Formula	Symmetry	Method	Remark	Result
YAlTa2O8	P2	WC	-	computed band-gap energy 3.7 eV
SrCaRu2O6	P4/mmm	GGA-PBEsol	doubtful	E_form -1.8 eV per atom